| Crystal | Space group | experiment | Method | Remark | ΔH_f [eV per atom] |
|---|---|---|---|---|---|
| MgCd3S2Se2 | R3m, #160 | - | r²SCAN+D3(BJ)-ATM | doubtful: it includes the strain energy of another functional's geometry | -1.0 |
| BaHSCl | P63mc | - | PET-OMAD-S (machine-learned potential) | - | -1.5 |
| Rb2MnSnS4 | I-42m, #121 | - | AM05 | doubtful: it includes the strain energy of another functional's geometry | -0.7 |
| KAgF2 | R-3m | - | r2SCAN meta-GGA | - | -2.0 |
| Ta4Nb5 | P-3m1, #164 | - | r2SCAN meta-GGA | - | 0.0 |
| MgHgZn3S5 | R3m | - | HSE06 hybrid DFT | - | -0.9 |
| MgTaPt2 | P4/mmm, #123 | - | DFT (PBEsol) | - | -0.8 |
| Co3PtSi8 | Pm-3m, #221 | - | DFT (PBEsol) | - | -0.6 |
| RuSi (ruthenium monosilicide) | Pnma, #62 | RuSi (phase not stated): formation enthalpy -84.5 kJ/mol (298 K) | DFT (PBEsol) | - | -0.6 |
| Ta3In | P4/mmm, #123 | - | HSE06 hybrid DFT | doubtful: it includes the strain energy of another functional's geometry | 0.0 |
| LaNi2Si | Pmmn, #59 | - | DFT (PBEsol) | - | -0.7 |
| CuAl2AsS2 | I-4m2 | - | PET-OMAD-S (machine-learned potential) | - | -0.7 |
| NaCd2GaO4 | I-42m, #121 | - | RPA@r²SCAN | - | -1.6 |
| Hf2ZrRuN4 | P-6m2, #187 | - | DFT (PBEsol) | - | -1.1 |
| BaSrTiSe4 | P21/m | - | HSE06 hybrid DFT | - | -1.9 |
| Cs2TeS2 | Cmc2_1, #36 | - | r2SCAN meta-GGA | - | -1.0 |